Simulation summary

Calculations on SiC (polytype 3C, space group F-43m, dopant B, C-site dopant occupancy 6.25%, concentration 3.0×10²¹ cm⁻³) (neutral impurities periodically arranged on sites of -43m symmetry, cell dimensions from r2SCAN for the undoped crystal) with r2SCAN (remark: not checked against measurements) yield a mean nearest-neighbor distance of B of 1.933 Å, a displacement of B from the lattice site of 0.00 Å and a mean nearest-neighbor distance of the replaced atom in the undoped host of 1.887 Å.

With r2SCAN, we obtain for SiGe (F-43m) with B on 1.56% of the Si sites (3.7×10²⁰ cm⁻³) (ordered alloy, periodic array of neutral dopants, at the undoped r2SCAN lattice, site symmetry -43m) (remark: not checked against measurements) a mean nearest-neighbor distance of B of 2.151 Å, a displacement of B from the lattice site of 0.00 Å and a mean nearest-neighbor distance of the replaced atom in the undoped host of 2.402 Å.